Computed values

formula	space group	theory	calculated Eg [eV]
cubic MgHe2TiF6	Fm-3m	r2SCAN	5.16